First-principles data

[r2SCAN+rVV10//rev-vdW-DF2] surface step CH2CCHCH* + O* → CHCHCCH* + OH* on the (111) face of rhodium (remark: the same calculation in rev-vdW-DF2 missed its lab check; the slab's lower magnetic state isn't used): ΔE‡ from the separately adsorbed reactants = 1.53 eV
[rev-vdW-DF2] surface step CH2CCC* + O* → CHCCC* + OH* on the (0001) face of ruthenium (remark: this method missed its lab check): ΔE‡ from the separately adsorbed reactants = 1.73 eV
[RPBE//rev-vdW-DF2] surface step CH2CCH* + O* → CHCCH* + OH* on the (321) face of molybdenum: ΔE‡ from the separately adsorbed reactants = 1.57 eV
[r2SCAN+rVV10//rev-vdW-DF2] reaction Ir(acac)* + O* → Ir(CH3C(O)CC(CH3)O)* + OH* on Ir(111), acac: acetylacetonate (remark: the same calculation in rev-vdW-DF2 missed its lab check): ΔE‡ from the separately adsorbed reactants = 1.00 eV